DFT results

crystal, symmetry, system, theory, VBM depth below vacuum [eV]
As₂S₂Se, "P2₁/c, No. 14", "two-dimensional (2D) nanosheet, layer count 1", HISS, 6.6